Computed values

Hf3Ti2Ga3 (space group P6_3/mcm, no. 193)
functional: DFT-r2SCAN
quadrupole coupling size (Ti): 12.6 MHz
highest NQR line (Ti): 2.70 MHz
field gradient Vzz (Ga): 5.92 ×10²¹ V/m²
field gradient's asymmetry (Ga): 0.13
quadrupole coupling size (Ga): 24.5 MHz
highest NQR line (Ga): 12.3 MHz

NiPdTaTe3 (space group P21/m)
functional: r2SCAN+rVV10
quadrupole coupling size (Pd): 83.4 MHz
highest NQR line (Pd): 24.3 MHz
field gradient Vzz (Ta): -10.1 ×10²¹ V/m²
field gradient's asymmetry (Ta): 0.37
quadrupole coupling size (Ta): 771 MHz
highest NQR line (Ta): 163 MHz

CuGa3As2Te2 (space group P-4m2, no. 115)
functional: r2SCAN+rVV10
quadrupole coupling size (As): 10.6 MHz
highest NQR line (As): 5.54 MHz
field gradient Vzz (Te): -31.7 ×10²¹ V/m²
field gradient's asymmetry (Te): 0.42

CsKCd2Cl6 (space group Cmcm, no. 63)
functional: r2SCAN+rVV10
quadrupole coupling size (K): 1.08 MHz
highest NQR line (K): 0.553 MHz
field gradient Vzz (Cd): -18.4 ×10²¹ V/m²
field gradient's asymmetry (Cd): 0.05

CaPt2GaGe (space group P4/nmm, no. 129)
functional: DFT-r2SCAN
quadrupole coupling size (Ga): 24.4 MHz
highest NQR line (Ga): 12.2 MHz
field gradient Vzz (Ge): -7.83 ×10²¹ V/m²
field gradient's asymmetry (Ge): 0.00
quadrupole coupling size (Ge): 37.1 MHz
highest NQR line (Ge): 6.19 MHz

C10H12CoNO7P (space group P-1, no. 2)
functional: r2SCAN+rVV10
quadrupole coupling size (Co): 99.4 MHz
highest NQR line (Co): 20.5 MHz
field gradient Vzz (P): 1.08 ×10²¹ V/m²
field gradient's asymmetry (P): 0.71

Ca2MgZn7 (space group P-4m2, no. 115)
functional: DFT-r2SCAN
quadrupole coupling size (Mg): 2.87 MHz
highest NQR line (Mg): 0.860 MHz

BaMg2F8 (space group C2/m)
functional: DFT-r2SCAN
quadrupole coupling size (Mg): 6.77 MHz
highest NQR line (Mg): 1.88 MHz

La2Ag3InAl4 (space group P-4m2, no. 115)
functional: DFT-r2SCAN
quadrupole coupling size (In): 176 MHz
highest NQR line (In): 29.3 MHz

RbK2AgF6 (space group P2_1/c, no. 14)
functional: DFT-r2SCAN
quadrupole coupling size (K): 2.42 MHz
highest NQR line (K): 1.36 MHz
field gradient Vzz (Ag): 1.02 ×10²¹ V/m²
field gradient's asymmetry (Ag): 0.29

CuAsTeO6 (space group P-31c, no. 163)
functional: r2SCAN+U
quadrupole coupling size (As): 16.0 MHz
highest NQR line (As): 7.98 MHz
field gradient Vzz (Te): 5.69 ×10²¹ V/m²
field gradient's asymmetry (Te): 0.00
field gradient Vzz (O): -12.9 ×10²¹ V/m²
field gradient's asymmetry (O): 0.71

V5MoSb2 (space group P-4m2, no. 115)
functional: DFT-r2SCAN
quadrupole coupling size (Sb): 13.7 MHz
highest NQR line (Sb): 4.04 MHz

RbCaGaF6 (space group Imma, no. 74)
functional: DFT-r2SCAN
quadrupole coupling size (Ca): 4.78 MHz
highest NQR line (Ca): 0.924 MHz
field gradient Vzz (Ga): 7.27 ×10²¹ V/m²
field gradient's asymmetry (Ga): 0.02
quadrupole coupling size (Ga): 30.1 MHz
highest NQR line (Ga): 15.0 MHz

NaRaTiNbO6 (space group F-43m, no. 216)
functional: DFT-r2SCAN
quadrupole coupling size (O): 1.48 MHz
highest NQR line (O): 0.443 MHz

Ca3V2Cu2P4 (space group P-3m1, no. 164)
functional: DFT-r2SCAN
quadrupole coupling size (Cu): 60.9 MHz
highest NQR line (Cu): 30.4 MHz

CsRbCdSn (space group P2_1/m, no. 11)
functional: DFT-r2SCAN
quadrupole coupling size (Rb): 5.44 MHz
highest NQR line (Rb): 3.11 MHz
field gradient Vzz (Cd): -24.9 ×10²¹ V/m²
field gradient's asymmetry (Cd): 0.26
field gradient Vzz (Sn): -4.92 ×10²¹ V/m²
field gradient's asymmetry (Sn): 0.74

Sc3Ir2Ga3 (space group P-62m, no. 189)
functional: DFT-r2SCAN
quadrupole coupling size (Ga): 26.6 MHz
highest NQR line (Ga): 14.5 MHz

K2LiInP2 (space group Ibam, no. 72)
functional: r2SCAN+rVV10
quadrupole coupling size (Li): 0.078 MHz
highest NQR line (Li): 0.043 MHz
field gradient Vzz (In): -1.77 ×10²¹ V/m²
field gradient's asymmetry (In): 0.67
quadrupole coupling size (In): 33.0 MHz
highest NQR line (In): 5.30 MHz

BaMgCdAs2 (space group P3m1)
functional: r2SCAN+rVV10
quadrupole coupling size (Mg): 0.255 MHz
highest NQR line (Mg): 0.077 MHz
field gradient Vzz (Cd): 0.49 ×10²¹ V/m²
field gradient's asymmetry (Cd): 0.00

C2H18MgN2O12S2 (space group P-1)
functional: r2SCAN+rVV10
quadrupole coupling size (S): 1.84 MHz
highest NQR line (S): 0.956 MHz

Ba2Ru2Si2C (space group C2/m, no. 12)
functional: DFT-r2SCAN
quadrupole coupling size (Ru): 41.6 MHz
highest NQR line (Ru): 11.2 MHz
field gradient Vzz (Si): 2.90 ×10²¹ V/m²
field gradient's asymmetry (Si): 0.75
field gradient Vzz (C): -3.63 ×10²¹ V/m²
field gradient's asymmetry (C): 0.19

ScTi2Co9 (space group R-3m, no. 166)
functional: DFT-r2SCAN
quadrupole coupling size (Ti): 10.4 MHz
highest NQR line (Ti): 2.22 MHz

TiCoSn (space group Pnma, no. 62)
functional: DFT-r2SCAN
quadrupole coupling size (Co): 22.9 MHz
highest NQR line (Co): 4.71 MHz
field gradient Vzz (Sn): 7.60 ×10²¹ V/m²
field gradient's asymmetry (Sn): 0.12

LaCu4P3 (space group P4/nmm, no. 129)
functional: DFT-r2SCAN
quadrupole coupling size (Cu): 6.04 MHz
highest NQR line (Cu): 3.39 MHz

LaNi4P2 (space group P4_2/mnm, no. 136)
functional: DFT-r2SCAN
quadrupole coupling size (Ni): 10.7 MHz
highest NQR line (Ni): 5.50 MHz
field gradient Vzz (P): -3.89 ×10²¹ V/m²
field gradient's asymmetry (P): 0.97

RbNa2BiF6 (space group R3, no. 146)
functional: DFT-r2SCAN
quadrupole coupling size (Bi): 188 MHz
highest NQR line (Bi): 31.3 MHz

NaGdAs2O7 (space group C2, no. 5)
functional: DFT-r2SCAN
quadrupole coupling size (Gd): 187 MHz
highest NQR line (Gd): 94.7 MHz
field gradient Vzz (As): 13.3 ×10²¹ V/m²
field gradient's asymmetry (As): 0.09
quadrupole coupling size (As): 99.9 MHz
highest NQR line (As): 50.0 MHz

Sc2NiPt (space group P4/mmm)
functional: DFT-r2SCAN
quadrupole coupling size (Ni): 0.470 MHz
highest NQR line (Ni): 0.235 MHz

Cs4VPo4 (space group P42/nmc)
functional: r2SCAN+rVV10
quadrupole coupling size (V): 6.66 MHz
highest NQR line (V): 1.43 MHz
field gradient Vzz (Po): 22.5 ×10²¹ V/m²
field gradient's asymmetry (Po): 0.65

ScCmO4 (space group P4/mmm, no. 123)
functional: DFT-r2SCAN
quadrupole coupling size (O): 2.42 MHz
highest NQR line (O): 0.649 MHz

AlCrO4 (space group Cmmm)
functional: r2SCAN+U
quadrupole coupling size (Cr): 11.8 MHz
highest NQR line (Cr): 6.15 MHz

ZrV6Ge6 (space group P6/mmm, no. 191)
functional: DFT-r2SCAN
quadrupole coupling size (V): 7.75 MHz
highest NQR line (V): 1.58 MHz